Calculated properties

Zn3Pb5S8 (Pm)
functional: TM
remark: doubtful: it includes the strain energy of another functional's geometry
E_f: -0.5 eV atom⁻¹

Li2CdGeSe3Te (Cm, No. 8)
functional: PBEsol
mean atomic volume: 26 Å3/atom